Formula & Space group & Case & Functional & Remark & Computed E$_{g}$ [eV] & expt. \\
\hline
WAlO$_{4}$ & P2$_{1}$/c & - & HSE06 & - & 0.00 & - \\
RbNaCdO$_{2}$ & C2/c & (001) surface, t$_{film}$ = 7.2 Å & PBEsol & - & 1.38 & - \\
PdAuAgSn$_{2}$ & P3m1 & - & PBEsol+DMFT & - & 0.00 & - \\
K$_{2}$MnI$_{5}$ & I4mm & (100) surface, t$_{film}$ = 8.3 Å & r2SCAN & - & 0.56 & - \\
ScNbRuRh & F$\bar{4}$3m & (110) surface, t$_{film}$ = 11.2 Å & r²SCAN-L & - & 0.00 & - \\
Ba2SrSeO6 & Fm-3m & (110) surface, 5.9 Å film & r²SCAN+SOC & - & 2.05 & - \\
Pt$_{3}$Ge & I4/mcm & - & AM05 & - & 0.00 & - \\
LaRhSn$_{2}$ & Cmcm & (100) surface, t$_{film}$ = 11.3 Å & HSE12s & - & 0.00 & - \\
ScPd$_{5}$Zn$_{4}$ & P4/mmm & (110) surface, t$_{film}$ = 6.7 Å & r2SCAN & - & 0.00 & - \\
Mg2InN & P63/mmc & (11-20) surface, 4.8 Å film & PBEsol & - & 0.00 & - \\
Zr$_{8}$Sn & - & thin film exposing the (110) face, slab thickness ca. 14 Å, Miller indices {100} referred to the underlying cubic lattice & HSE06 & - & 0.00 & - \\
iridium diphosphide & P2$_{1}$/c & - & HISS & - & 1.41 & optical gap = 1.1 eV (300 K, direct) \\
InSbTe4 & C2/m & (010) surface, 4.3 Å film & HSE06 & - & 0.62 & - \\
MgPb$_{2}$I$_{6}$ & C2/m & nanosheet, 3-layer & HISS+SOC & - & 2.61 & - \\
Sc$_{2}$FeAg & P4/mmm & (110) surface, t$_{film}$ = 4.4 Å & HISS+SOC & doubtful & 0.00 & - \\
ScCuIn & P$\bar{6}$2m & - & HISS & - & 0.00 & - \\
Au$_{2}$In & - & thin film exposing the (101) face, thickness ~9 Å, Bi replacing the outermost In atoms & HSE12 & - & 0.00 & - \\
PbFCl-type yttrium sulfofluoride & - & (100) surface, t$_{film}$ = 9.3 Å & SG4 & - & 1.97 & - \\
YScAsTe & R3m & (11$\bar{2}$0) surface, t$_{film}$ = 4.0 Å & HSE06 & - & 0.00 & - \\
LiNi$_{2}$Si & - & thin film exposing the (110) face, roughly 10 angstroms thick & r2SCAN & - & 0.00 & - \\
Ta$_{2}$NbC$_{3}$ & P$\bar{3}$m1 & (10$\bar{1}$0) surface, t$_{film}$ = 10.9 Å & optB88-vdW & - & 0.00 & - \\
ordered Pb$_{2}$SnSTe$_{0.5}$Se$_{1.5}$ & Cm & - & HSE03 & - & 0.21 & - \\
ordered NbNiGe$_{0.5}$Si$_{0.5}$ & Pmc2$_{1}$ & (010) surface, t$_{film}$ = 21.3 Å & HSE06 & - & 0.00 & - \\
CuIrS$_{2}$ & R$\bar{3}$m & (11$\bar{2}$0) surface, t$_{film}$ = 3.6 Å & HSE12s & - & 0.00 & - \\